First-principles data

Compound	Symmetry	Theory	m_e* [m₀]
Rb3LaDy2Te6	C2/m	r²SCAN+rVV10	0.53
cisplatin (diamminedichloridoplatinum(II))	-	r²SCAN+rVV10	1.80
Li3LaBi2S6	C2/m	r²SCAN	0.71
Pr(HF)(BF4)2F	P21/m	r²SCAN	3.90
KPb2SbCl8	P2/m	r²SCAN+rVV10	0.68
FrKNaBi intermetallic	P-3m1	r²SCAN+rVV10	0.10
Sr2PdTiO6	P21/c	r²SCAN	0.42
F5FeKORb2	I4mm	r²SCAN+U	2.70
YHfSbO6	P-31c	r²SCAN	0.61
C15H16ClNO2S	P-1	r²SCAN+rVV10	3.70
C7H5CdN3S2	P21/c	r²SCAN+rVV10	27.00
potassium manganese fluoride KMnF6	P-1	r²SCAN+U	3.60
cesium lead oxide CsPb2O4	R3m	r²SCAN	1.00
Cl3I4Ta3Te	P3m1	r²SCAN+rVV10	2.10
Sr3(AsO4)2	P21/c	r²SCAN	0.49
thallium magnesium neptunium selenide Tl3Mg2NpSe6	C2/m	r²SCAN+rVV10	2.10
tetragonal thulium digermanate	-	r²SCAN	0.44
ClCu2HgI3	Cm	r²SCAN+rVV10	0.26
lanthanum bismuth sulfide La4Bi2S9	Pnma	r²SCAN+rVV10	0.78
C11H8Cl2N2OS	P-1	r²SCAN+rVV10	7.40
B6Ba2O12Pb	R-3c	r²SCAN	1.50
LiCaUBr6	P-31c	r²SCAN+U	5.70
MgGa2F6	C2/c	r²SCAN	0.77
C13H9FN2O4	P21	r²SCAN+rVV10	7.80
K2NdErSe4	P2/m	r²SCAN+rVV10	0.55
mitscherlichite (K2CuCl4·2H2O)	-	r²SCAN	40.00
F6Hg3Se2Ta	C2/m	r²SCAN+rVV10	1.50
lead terbium copper selenide PbTbCuSe3	Pnma	r²SCAN	0.63
Ba2O6SeSr	Fm-3m	r²SCAN	0.55
Hf7O16Si	P1	r²SCAN	5.30
Ni5(TeO3)4Br2	C2/c	r²SCAN+U+rVV10	15.00
Sr2OsO5	Pnma	r²SCAN	2.70